According to PBE0-D3(BJ)//ωB97X-D3(BJ), the F⁻ + Ir channel in DEA to gaseous IrF (remark: not checked against measurements; includes a large, rough spin-orbit shift) has a thermochemical threshold energy at 0 K of 0.72 eV.
At the detailed balance with unit sticking on r²SCAN+rVV10//rev-vdW-DF2 level, Ti(N(CH3)2)3Cp adsorbed on Si-terminated TiSi(210) (axes b < c < a) (remark: the same calculation in rev-vdW-DF2 missed its lab check on binding energies) shows a log10 of the desorption rate constant in s⁻¹ (200 °C) of 6.5, a log10 of the desorption rate constant in s⁻¹ (300 °C) of 8.7 and a log10 of the desorption rate constant in s⁻¹ (400 °C) of 10.3.
At the r²SCAN-D4/SMD//B3LYP-D4 level, the aqueous cleavage of the Sb-O bond of Sb(OH)2-OSb(OH)2 (a cluster model of the native oxide of a III-V compound of Sb) by water (associative route in pure H₂O, 3 explicit waters in addition to the reactants) (remark: this method missed its lab check; the change with temperature is unreliable) shows a log10 of the Eyring rate per bond in s⁻¹ (80 °C, in pure water) of 3.8 and a log10 of the Eyring rate per bond in s⁻¹ (160 °C, in pure water) of 3.6.
At the HSE06 on r²SCAN+rVV10 geometries level, ZnO in the flat-layer P6_3/mmc-type hexagonal structure (planarity imposed), with Na on 25% and Ga on 25% of cation sites (zero pressure, one Zn24Na12Ga12O48 SQS) (remark: not checked against measurements) shows an energy relative to the wurtzite phase of 71.8 meV per formula unit.
At the ωB97M-V//ωB97X-D3(BJ) level, the polar dissociation of an isolated Mo(C2H4)(CO)4 molecule to Mo(C2H4)(CO)3⁻ and CO⁺ by electron impact (remark: not checked against measurements) shows a thermochemical threshold energy at 0 K of 14.27 eV.
At the optB88-vdW//r²SCAN+rVV10 level, the reaction [C4H11O2Si]* + Mo(CO)6 → [C4H11O2Si]Mo(CO)5* + CO at a full inhibitor layer of butyltrihydroxysilane (bound by Si(nBu)(OH)3 + H* → SiC4H11O2* + H2O; 2.8 per nm²) on amorphous SiO2 with 4.1 OH per nm² (1.45 nm² cell) (remark: not checked against measurements; one patch of a glass that a learned potential made; the separated products may be too high; the slab has a lower form) shows a reaction energy (from the separated reactants to the separated products) of 0.22 eV.
At the B2GP-PLYP-D3(BJ)//ωB97X-D3(BJ) level, gaseous Hhfac (name: hexafluoroacetylacetone (enol)) shows a vertical ionization energy of 10.75 eV, an adiabatic ionization energy of 10.31 eV and an adiabatic electron affinity of 1.60 eV.
At the RPBE on rescaled r²SCAN geometries level, a suspended 0.61 nm diameter [0001]-oriented nanowire of WC [P-6m2] (8 atoms per unit cell, composition W4C4) (remark: this method missed its lab check on elements' work functions; partly reconstructed from the ideal cut) shows a work function of 4.59 eV.
According to r²SCAN on r²SCAN+rVV10 geometries, a Si atom (in SiH2; bonded to 2 H, and to 2 Si of the surface) of reacted SiH2 (inserted into a surface Si-Si bond) on Si(100)-(2×1) with two H atoms per dimer, one at each end (0.85 nm⁻² coverage) (remark: other products may be lower) has a Bader charge of Si (ground state) of 1.23 e, a Bader charge of Si (with the core hole, counting its charge) of 0.03 e and an adsorbate's gain of Bader electrons with the core hole (which overstates the charge transfer) of 1.45.
At the DFT-PBEsol level, NbNiTe5 [Cmcm] (r2SCAN structure, axes a < b < c) (remark: without dispersion, so weakly bound layers or chains may lie too far apart) shows a ballistic conductance per area (across the (001) plane) of 0.226 ×10¹⁵ S/m², a ballistic conductance per area (across the (100) plane) of 0.284 ×10¹⁵ S/m², a ballistic conductance per area (across the (010) plane) of 0.0792 ×10¹⁵ S/m², a ballistic conductance per area (across the (110) plane) of 0.275 ×10¹⁵ S/m², a ballistic conductance per area (across the (101) plane) of 0.284 ×10¹⁵ S/m² and a ballistic conductance per area (across the (011) plane) of 0.165 ×10¹⁵ S/m².
According to r²SCAN+rVV10, the reaction Hf-N + H2O → Hf-OH + H-N of one molecule with one Hf-N bond in amorphous phase of Hf2Si2O5N2 (attack on Hf bonded to 3 O and 2 N at one representative 2.12 Å bond, leaving N bonded to 1 Si and 2 Hf, its other bonds at 99° and 135° to the attacked one) (remark: this method missed its lab check on reaction energies; a learned potential made the glass; other bonds change too; the search is unsure in glasses with a metal; the attacked bond doesn't fully break) has a free energy of reaction (each gas at 1 bar, 25 °C) of 0.76 eV, a free energy of reaction (each gas at 1 bar, 400 °C) of 1.41 eV and a free energy of reaction (each gas at 1 bar, 900 °C) of 2.24 eV.
According to RPBE//rev-vdW-DF2, the reaction Ru(cymene)(chd)* → Ru(cyclo[C(C(CH3)2)CHCHC(CH3)CHCH])(chd)* + H* on Ru(10-11) (chd: 1,3-cyclohexadiene, cymene: p-cymene) has an energy of the transition state relative to the gas-phase reactant of 1.34 eV.
At the r²SCAN+rVV10//rev-vdW-DF2 level, the reaction NH3* + F* → NH2* + HF* on Al-terminated Al3Ti(110) (remark: not checked against measurements) shows a reaction energy (each species adsorbed separately) of 1.09 eV.
At the r²SCAN+rVV10 level, an unsupported 8-cation-layer HfO2 (110) slab cleaved from the monoclinic P21/c phase (surface peroxide formed by adding 1 O to each face of the 38 Å² cell) (remark: not checked against measurements) shows a surface stress along the cell's 5.25 Å edge (positive if tensile) of -1.35 N/m, a surface stress perpendicular to the cell's 5.25 Å edge (positive if tensile) of 3.11 N/m and a magnitude of the shear surface stress along the cell's 5.25 Å edge of 2.01 N/m.
According to DFT-r2SCAN, a Zn atom (bonded to 4 O; 2.72 Å from the defect) at an O vacancy holding one H (charge -1; as H on metal; the missing O was bonded to 1 In, 1 Ga and 1 Zn; nearest metals Ga at 1.8 Å, Zn at 2.1 Å, In at 2.3 Å, Zn at 2.9 Å and Zn at 3.2 Å) in low-density amorphous InGaZnO4 (5.24 g/cm³) (remark: such values missed their lab check; a learned potential made the glass; it may ionize in a larger cell; metals trap two of the electrons, and in HSE06 such forms are almost never as stable as charge +1; the sign means little, as η is near 1) has a quadrupole coupling C_Q of ⁶⁷Zn of -13.5 MHz and a field-gradient asymmetry η of 0.90.
According to r²SCAN-D4//PBE0-D3(BJ), the gas-phase reaction InH2(NEt2) → InH2(NHEt) + C2H4 (remark: not checked against measurements) has a reaction enthalpy at 298 K of 78.4 kJ/mol.
According to transition-state theory on optB88-vdW//r²SCAN+rVV10 (no better than guessing on published processes), the initial uptake of tricarbonyl(2,3-dimethylbutadiene)ruthenium with no inhibitor on bare W(110) versus methylated amorphous SiO2 (SiOCH model) with 2.8 Si-CH3 per nm² and 1.4 OH per nm² (precursor partial pressure 10 Pa) (remark: r2SCAN+rVV10 missed its lab check on sticking probabilities; first steps on ideal surfaces, not a film's selectivity; one patch of a glass that a learned potential made; the slab may have a lower form; this approach missed its lab check on selectivity; uptake on SiOCH may be too low; uptake on W(110) may be too high) has a log10 of the uptake rate on W(110) over that on SiOCH (150 °C) of 10.5.
According to ωB97M-V//r²SCAN+rVV10 with a CCSD(T) cluster correction, the reaction SnH4(g) + H* → SnH3* + H2(g) (exchange with a surface group; the two bonds swap partners) at a surface Ge atom next to Ge on H-covered Si(001)-2×1 (2.36 nm² cell) (remark: not checked against measurements) has an activation barrier (from the adsorbed state) of 2.17 eV, a transition-state energy (relative to the separated reactants) of 1.87 eV, a reverse barrier (from the adsorbed products) of 2.62 eV and an overall barrier (largest rise from any state to a later one, desorption included) of 2.17 eV.
At the ωB97M-V//ωB97X-D3(BJ) level, the gas-phase dissociative electron attachment e⁻ + BMe2(SMe) → BMe2⁻ + SMe (remark: not checked against measurements) shows a thermochemical threshold energy at 0 K of 4.54 eV.
At the r²SCAN+rVV10 level, the etch step (*Ge)GeF3 + HF(g) → *GeH + GeF4(g) (HF breaking the last Ge-Ge back bond; once the site has reacted with 2 HF) on germanium (100) surface in the 2×1 reconstruction with one hydrogen atom at each end of every dimer (supercell cross-section 1.28 nm²) (remark: its k-points omit Γ, so the gap may be too wide; may include the relief of strain in an etched pit) shows a highest occupied level of the slab (after the step, with any gaseous product gone, relative to vacuum) of -4.94 eV and a lowest unoccupied level of the slab (after the step, with any gaseous product gone, relative to vacuum) of -3.44 eV.
At the r²SCAN-D4//ωB97X-D3(BJ) level, the F⁻ + O channel in DEA to gaseous OF (remark: not checked against measurements) shows a thermochemical threshold energy at 0 K of -0.84 eV.
At the r²SCAN+rVV10 level, a single Au adatom on Co(0001) (unreacted with the surface) (remark: this method missed its lab check) shows a binding energy against the free atom (positive if bound) of 3.61 eV.
At the LDA on r²SCAN+rVV10 geometries level, a 180° ferroelectric domain wall lying in the (11-20) plane of wurtzite AlN (inversion domain boundary of armchair type, -2% equibiaxial strain ⊥ c) (remark: not checked against measurements) shows a wall energy of 344.1 mJ/m² and a barrier for the whole wall to move one step of 365.2 mJ/m².
At the r²SCAN+rVV10 level, the perovskite phase of SrTiO3 ((001) film pseudomorphic on LaNiO3, I4cm phase, pseudocubic notation with a ≤ b) (remark: not checked against measurements; omits the quantum motion that keeps real SrTiO3 non-polar) shows a mean polar displacement of Ti along a of 0.000 Å, a mean polar displacement of Ti along b of 0.000 Å and a mean polar displacement of Ti along c of 0.120 Å.